Calculated properties

| Crystal | Symmetry | Case | Method | Result | observed |
|---|---|---|---|---|---|
| Zn3In2O4 | R-3m | - | r2SCAN | volume 14.2 Å³ per atom | - |
| Cu₄I₃Br(4 0 1̄) | Cm, #8 | - | r2SCAN | surface energy 0.03 J/m² | - |
| Ti11B18C2 | Immm | - | r2SCAN | bulk modulus 263 GPa | - |
| Ba₂Ru₂ZnSb₄ | P1̄, #2 | - | r2SCAN | magnetic moment 0.00 μB per atom | - |
| La₃V₄O₁₂ | Pm, #6 | double counting: fixed, bands: r2scan, kelvin: 600 | r2SCAN+DMFT at 600 K with a fixed double counting, paramagnetic | paramagnet's gap by DMFT 0.0 eV; paramagnet's largest lasting local moment along one axis by DMFT 0.62 μB; largest instantaneous local moment along one axis by DMFT 1.68 μB | - |
| MnRu₃ | P6₃/mmc, #194 | - | r2SCAN | shear modulus 132 GPa; Young's modulus 333 GPa | - |
| Th₂Mo₂O₇ | Fd3̄m, #227 | - | r2SCAN+U | volume 13.7 Å³ per atom | - |
| Mg₂Al₂O₅ | R3̄m, #166 | - | r2SCAN | magnetic moment 0.00 μB per atom | - |
| Ta₂NbO₈ | C2/m, #12 | - | HSE06 | theoretical least direct gap 4.20 eV | - |
| MnFeAs(0 0 1) | Cmc2₁, #36 | - | r2SCAN | surface energy 0.86 J/m² | - |
| La₄Ti₂TcO₁₂ | R3̄, #148 | - | r2SCAN+U | volume 12.5 Å³ per atom | - |
| Ir₂WO₇ | P1̄, #2 | compare: mixture | BEEF-vdW | formation energy in BEEF-vdW -1.232 eV per atom; spread of the formation energy over BEEF-vdW's ensemble 0.285 eV per atom; spread of the energy above the mixture of its competing phases 12 meV per atom; share of the ensemble in which it lies below the mixture of its competing phases 0.00 % | - |
| Co₉B(0 0 1) | Cmcm, #63 | - | r2SCAN | work function 4.16 eV | - |
| Cs6MgGe6Si2 | Fmm2 | - | HSE06 | magnetic moment 0.00 μB per atom | - |
| Ba2OsC2 | Pnnm | - | r2SCAN | formation energy -0.05 eV per atom | - |
| V4MnCo3 | Im-3m | (110) surface | r2SCAN | surface energy 2.70 J/m² | - |
| BiP₂O₆F | P2₁, #4 | - | r2SCAN+rVV10 | density 4.49 g/cm³; cohesive energy 5.02 eV/atom | - |
| LaMnF₆ | C2/c, #15 | - | HSE06 | formation energy -3.52 eV per atom | - |
| Nb3MnC | Cmcm | - | r2SCAN | density 7.81 g/cm³; energy above competing phases 80 meV/atom; cohesive energy 6.31 eV/atom; states at Fermi level 0.54 per eV per atom | - |
| Cu₂Mn₃Te₄ | Pbcn, #60 | - | r2SCAN | volume 23.1 Å³ per atom | - |
| Ba₃ZrO₅ | P4/ncc, #130 | - | r2SCAN | magnetic moment 0.00 μB per atom | - |
| AgAlSnS₄ | Imma, #74 | - | r2SCAN | density 4.39 g/cm³; energy above competing phases 17 meV/atom; cohesive energy 3.78 eV/atom | - |
| PtZrO₄ | P2₁/c, #14 | - | the learned potential PET-MAD, at its own relaxed structure and not DFT's | volume in a learned potential, at its own relaxed structure 11.31 Å³ per atom; formation energy in a learned potential, at its own relaxed structures -2.141 eV per atom; energy above rivals in a learned potential, at its own relaxed structures 40 meV per atom | - |
| FeSi₂O₆ | C2/c, #15 | - | r2SCAN+U | bulk modulus 41 GPa | - |
| CoRhGe | Pnma | double counting: fixed, bands: r2scan, kelvin: 600 | r2SCAN+DMFT at 600 K with a fixed double counting, paramagnetic | paramagnet's gap by DMFT 0.0 eV; paramagnet's largest lasting local moment along one axis by DMFT 0.42 μB; largest instantaneous local moment along one axis by DMFT 1.44 μB | - |
| LaRhAl₄Si₂ | P4/mmm, #123 | - | derived from the RPA on formation and cohesion (on r2SCAN's orbitals) | heat of formation per weight by the RPA 1.202 kJ/g | - |
| RbTlI₄ | Pnna, #52 | start: r²SCAN | derived from DFT (r2SCAN) | band gap of the r2SCAN run from which G0W0 starts 1.75 eV | - |
| AlPO₄ | P1, #1 | - | HSE06 | theoretical band gap 6.33 eV | AlPO4 (phase not stated): optical gap = 8.1 eV |
| Rb3Li(BF4)4 | Pm | - | r2SCAN | density 2.86 g/cm³; energy above competing phases 23 meV/atom; cohesive energy 4.99 eV/atom | - |
| CuTaF₈ | P2₁/m, #11 | - | r2SCAN+rVV10 | density 4.62 g/cm³; energy above competing phases 66 meV/atom; cohesive energy 4.66 eV/atom | - |
| V₂ReMn | Fm3̄m, #225 | - | r2SCAN | magnetic moment 0.04 μB per atom | - |
| 1T-HfSe₂ | P3̄m1, #164 | - | r2SCAN+rVV10 | volume 25.2 Å³ per atom | - |